Calculated properties

With GGA-PBEsol, we obtain for a (11-20) slab of barium cadmium phosphide BaCd2P2 [P-3m1, No. 164] (6.7 Å film) an electron affinity of 3.36 eV.
With LDA, we obtain for the (001) surface of FeSb2 [Pnnm] (7.8 Å film) (remark: doubtful) a work function of 4.39 eV.